Formula & Case & Functional & Remark & Zn 2p BE shift vs. mean Zn BE of the defect-free film [eV] \\
\hline
amorphous InGaZnO4 (cooled at 270 K/ps) & Zn atom (neighbours O at 1.96, 2.00 and 2.06 Å; H at 1.59 Å; nearest metal In at 3.05 Å; 1.59 Å from the defect) at an O vacancy holding two H (charge 0; as two H on metals; the missing O was bonded to 2 In and 2 Zn; nearest metals Zn at 1.8 Å, Zn at 2.0 Å, In at 2.2 Å, Ga at 3.4 Å and Ga at 3.5 Å) & LAK ΔSCF on r2SCAN geometries & not checked against measurements; a learned potential made the glass; includes a lasting rearrangement of the glass & 0.07 \\